Computed values

| compound | symmetry | system | theory | result |
|---|---|---|---|---|
| Cs2Al2As2O9 | P-1, triclinic | As-site Sn (SnAs), 1/8 substitution | r2SCAN+D3(BJ)-ATM | calculated max. energy gap near E_F 3.331 eV; calculated energy separation between the highest filled and lowest empty states 1.054 eV |
| Pd8Al | - | (001)-oriented film, thickness ~8 Å, Ga replacing the outermost Al atoms | r2SCAN | electronic density of states near the Fermi level (within about 0.2 eV) 1.159 states/eV per atom |